Sn<sub>2</sub>H<sub>2</sub>Cl<sub>4</sub> (P2<sub>1</sub>/c, monoclinic) was studied in r2SCAN+D3(BJ), where its density equals 3.135 g/cm³, its mean NN distance equals 2.021 angstrom, its cell parameter a equals 7.565 angstrom, its b lattice parameter equals 6.225 angstrom, its unit-cell parameter c equals 8.957 angstrom and its β angle of the conventional unit cell equals 106.7 degrees.
Within r2SCAN, NbMn<sub>2</sub>Ga (Fm-3m, cubic) is found to have a bulk modulus of 113 GPa.
Within PBEsol, Ge<sub>3</sub>Si<sub>4</sub>C<sub>5</sub> (P3m1, trigonal) is found to have a density of states within about 0.4 eV of the Fermi energy of 0.191 states/eV per atom.
YScO<sub>3</sub> (Pnma, orthorhombic) was studied in HSE06, where its calculated direct band gap equals 6.309 eV and its median energy of optical transitions equals 10.26 eV.